Computed values

compound  space group  system  theory  remark  result
Sn(NMe2)4 adsorbed on Si0.5Ge0.5(100), with OH on each dimer's Si and H on its Ge, on alternate sides of the row  -  coverage 0.82 per nm², intact  RPBE-D3//r²SCAN+rVV10  not checked against measurements; one random arrangement of the alloy; at best metastable, as a reacted form is lower in r2SCAN+rVV10  adsorption energy E_ads (negative = exothermic) -1.06 eV
Al2O3-covered, arsenic-terminated In0.5Ga0.5As(001)  -  Al atom (bonded to 5 O at 1.74 to 2.19 Å; 3.9 Å into the amorphous Al2O3 from the interface) in a stack  r²SCAN ΔSCF on HSE06 geometries  atoms' shifts narrowly missed their lab check; one small model of the interface; the alloy is an ordered stand-in; the frozen core made Al's shifts 12% off in test molecules  ΔEB(Al 2p) referenced to the average line position inside the a-Al2O3 layer 0.40 eV
organosilicate glass (SiCOH) with two methyl groups to three Si (modelled as Si27C18O45H54)  -  reaction Si-CH3 + NH3 → Si-NH2 + CH4 of one molecule with one Si-CH3 bond, at one 1.83 Å bond picked as typical, with the attacked Si bonded to 3 O and 1 C, and the leaving C to 3 H and 1 Si at angles of 108°, 111° and 113° to the bond  PBE0-D3(BJ) on r²SCAN+rVV10 geometries  the glass is a bond-switching model  computed gamma-point energy gap of the simulation cell before exposure to the molecule 7.97 eV; computed reactant-state energy gap of the cell at the Gamma point (molecule alongside) 6.86 eV; computed Eg (Γ point, TS) 6.74 eV; computed Eg (supercell, Γ, product state) 7.10 eV
InP  F-43m  1/6[11-2](111) slip, in the glide set, with 2×10²⁰ free holes per cm³  r2SCAN  -  slip vector magnitude 2.412 angstrom
diffusion of the O vacancy in bulk corundum Al2O3  -  charge 0  r2SCAN  not checked against measurements; not relaxed in its magnetic state  migration energy barrier 4.63 eV
CH2CH(CH2)O adsorbed on Ir(111)  -  -  optB88-vdW//rev-vdW-DF2  the same calculation in rev-vdW-DF2 missed its lab check  reaction energy to form it from the gases CH4, H2O and H2 2.41 eV
Cu  Fm-3m  freestanding nanowire (growth direction [111], diameter 1.27 nm), 69 atoms per repeat  r2SCAN  -  average change in bond distances from the unrelaxed bulk cut to the optimized geometry -1.0 %; maximum internuclear distance across the wire 11.6 angstrom
ionizing electron–MoO(OH)2 collision in the gas phase that yields the MoO(OH) cation, a neutral OH fragment and 2 free electrons  -  -  ωB97M-V//ωB97X-D3(BJ)  not checked against measurements; a ground state's spin is unsure  Eth (thermochemical, 0 K) 12.25 eV
amorphous In-Ga-Zn oxide (In:Ga:Zn = 2:1:1)  -  O atom (of those within 4 Å) whose 1s level changes most at an O vacancy (charge 0)  r2SCAN  such values missed their lab check; a learned potential made the glass; some sites may ionize in a larger cell; some sites include a lasting rearrangement of the glass  4-site mean of the magnitude of C_Q = eQV_zz/h for O-17 bound to 2 In and 1 Zn 4.48 MHz
single Ag impurity on a subsurface Co site 4.0 Å deep in ferromagnetic Co(0001)  -  -  r²SCAN+rVV10 on rescaled rev-vdW-DF2 geometries  the same calculation in rev-vdW-DF2 missed its lab check on pure metals  Ag-for-Co substitutional energy E_subst (reference states: pure solid Ag, pure ferromagnetic solid Co) 1.73 eV
TiN(100) (clean surface)  -  dicarbonyl(methylcyclopentadienyl)(nitrosyl)molybdenum adsorbed on a full inhibitor layer of bis(dimethylamino)dimethylsilane (bound by SiMe2(NMe2)2 → SiC4H12N* + C2H6N*; 1.1 per nm²), less one molecule per cell,, 1.78 nm² cell  optB88-vdW//r²SCAN+rVV10  not checked against measurements; its electronic state is in doubt  non-dissociative adsorption energy (negative if bound) -2.77 eV
fluorite-type CoSi2  Fm-3m  Cd_Co center  RPBE  not checked against measurements  Ω_rel 17.3 Å3; biaxial strain coefficient of the formation energy, (001) plane, tensile strain positive -138 meV/%; ∂E_form/∂ε for [100] uniaxial loading with free lateral relaxation, tensile strain positive -43 meV/%
the gas-phase dissociative electron attachment e⁻ + MgCl(NCO) → MgCl⁻ + NCO  -  -  PBE0-D3(BJ)//ωB97X-D3(BJ)  not checked against measurements  Eth (thermochemical, 0 K) 3.06 eV
wurtzite AlN with Zn on 16.7% of the cation sites and Hf on 16.7% of the cation sites  -  (0001) film at +2% biaxial strain, one quasi-random Al32Zn8Hf8N48 cell  r²SCAN+rVV10  not checked against measurements  longitudinal sound velocity v33^D 7.29 km/s
α-cristobalite SiO2(101) with 4.9 single silanols per nm²  -  etch step (*O)3Si(CF3) + HF(g) + H2O(g) → (*O)2SiF(CF3) + *OH + H2O(g) (HF breaking the Si-O back bond, with H2O as the proton's relay), 1.63 nm² cell  HSE06-D3(BJ)//r²SCAN+rVV10  r2SCAN+rVV10 missed its lab check on barriers; a better way to the gas may need less; a lower path may exist; the saddle may be that of another motion  overall Ea (max. rise from any state to a later one, incl. desorption) 2.28 eV
tmm ligand loss from Ru(tmm)(CO)3* to give Ru(CO)3* and tmm* on Ru(0001)  -  tmm: trimethylenemethane  RPBE//rev-vdW-DF2  DFT didn't follow the whole path  energy barrier for the surface reaction from the adsorbed initial state 0.68 eV; transition-state energy relative to the gas-phase reactant -0.39 eV